Computed values

With r²SCAN, we obtain for ThNbC2 in Pnma, no. 62 a bulk resistivity times mean free path along the axis where the product is largest of 34.1 ×10⁻¹⁶ Ω m². With r²SCAN, we obtain for AlB2-type YSi2 a NN Si–Si separation of 2.35 Å and a NN Y–Si separation of 3.08 Å. With r²SCAN, we obtain for Cu2PdIn in F-43m a λ at the reflectance dip of 390 nm and a reflectivity at the dip of 26 %. With r²SCAN, we obtain for CoRuSe4 in P21/c, no. 14 an average atomic basin volume of cobalt from Bader analysis of 11.2 Å^3, an average atomic basin volume of ruthenium from Bader analysis of 15.3 Å^3 and an average atomic basin volume of selenium from Bader analysis of 19.6 Å^3. Calculations on VFeRuIr in Pmmm with r²SCAN yield a NN Fe–Ir separation of 2.59 Å and a NN V–Ru separation of 2.59 Å. Calculations on C12H8AgAsF6N4S in P-1, no. 2 with r2SCAN+rVV10 yield an electron occupation of the 4d subshell per silver atom of 9.8, an occupied Ag 4d band centre relative to the VBM of -2.17 eV, an electron occupation of the 2p subshell per carbon atom of 2.6, an occupied C 2p band centre relative to the VBM of -5.82 eV, an electron occupation of the 4s subshell per arsenic atom of 0.6 and an occupied As 4s band centre relative to the VBM of -12.25 eV. Calculations on Nb13Rh3 in Amm2, no. 38 with r²SCAN yield a reflectivity (450 nm) of 60 %, a reflectivity (550 nm) of 65 %, a reflectivity (633 nm) of 68 % and a reflectivity (650 nm) of 68 %. Calculations on Pr6Fe13Sn in I4/mcm with r²SCAN yield a NN Fe–Fe separation of 2.43 Å, a NN Pr–Fe separation of 3.09 Å and a NN Pr–Sn separation of 3.40 Å. Calculations on Zn2Sn2SbAs3 in C2, no. 5 with r2SCAN+rVV10 yield an average atomic basin volume of zinc from Bader analysis of 16.7 Å^3, an average atomic basin volume of tin from Bader analysis of 25.9 Å^3, an average atomic basin volume of antimony from Bader analysis of 35.8 Å^3 and an average atomic basin volume of arsenic from Bader analysis of 30.0 Å^3. Calculations on Ta7V6 in R-3m, no. 166 with r²SCAN yield an orbital-resolved DOS at EF for Ta 5d (eV⁻¹ per Ta atom) of 0.76 and an orbital-resolved DOS at EF for V 3d (eV⁻¹ per V atom) of 1.03. With r2SCAN+rVV10, we obtain for Se2F in P1, no. 1 a NN Se–F separation of 1.95 Å and a NN Se–Se separation of 2.31 Å. Calculations on Gd2CuSi3 in Fmmm with r²SCAN yield a cell volume per atom of 19.1 Å^3/atom.